Simulation summary

At the HSE06 level, Be-doped m-HfO2 (P21/c), 3.12 cat% Be, with 1.56% compensating O vacancies (stress-free, one quasi-random Hf31BeO63 cell) (remark: not checked against measurements) shows a shortest edge length of the pseudo-cubic unit cell of 5.117 Å, a b_pc (a_pc ≤ b_pc ≤ c_pc) of 5.169 Å and a longest pseudocubic lattice constant of 5.303 Å.